Task: estimate the PBE0-D3(BJ)//ωB97X-D3(BJ) result for the gas-phase dissociation RhO(OH) → Rh(OH) + O (remark: not checked against measurements).
Answer: bond strength (BDE, 0 K) 4.09 eV

Q: What does ωB97M-V/SMD//B3LYP-D4 give for Si–Si bond breaking by NH3 attack on Si(OH)3-SiH3 in water (cluster model for Si) (associative attack at 1 molar etchant, with 3 more water molecules included explicitly) (remark: this method missed its lab check; the change with temperature is unreliable)?
A: The Δ‡G at 80 °C (greatest increase from the reactants or any preceding local minimum) is 105.9 kJ/mol and the log10 of the Eyring rate constant per bond (s⁻¹) at 80 °C and 1 M etchant is -2.8.

Task: estimate the transition-state theory on rev-vdW-DF2//r2SCAN+rVV10 result for the reaction Mo(PhEt)2 → Mo(PhEt)* + PhEt* (Mo(PhEt)2 = bis(ethylbenzene)molybdenum) at a full inhibitor layer of trimethoxy(propyl)silane (bound by Si(nPr)(OMe)3 → SiC5H13O2* + CH3O*; 1.7 per nm²), less one molecule per cell, on bare TiN(100) (1.78 nm² cell, gas at 10 Pa) (remark: not checked against measurements; a by-product's leaving isn't counted; a spectator ligand has slipped on or left its metal; an unconfirmed saddle; its electronic state is in doubt; with estimated vibrations).
Answer: base-10 logarithm of the per-site net rate in s⁻¹ at 150 °C, assuming no competing reactions -17.2, base-10 logarithm of the per-site net rate in s⁻¹ at 250 °C, assuming no competing reactions -14.3 and base-10 logarithm of the per-site net rate in s⁻¹ at 350 °C, assuming no competing reactions -12.3

Q: What does r2SCAN+rVV10 give for aniline adsorbed on amorphous Si3N4 with 4.3 NH2 and 4.3 NH per nm² (0.86 intact molecules per nm²) (remark: not checked against measurements; one small patch, and a learned potential made the glass; the surface is metastable, as it has a lower form)?
A: The Ead (negative values indicate attraction to the surface) is -0.89 eV.